NaBeP (P4/nmm) | PBEsol | lowest optical phonon frequency at Γ (imaginary shown as negative) 155.3 1/cm | ε<sub>∞</sub> (isotropic average) 7.565 | mean long-wavelength refractive index 2.751
NaLi<sub>2</sub>Bi (Immm) | r²SCAN | volume 21 A^3/atom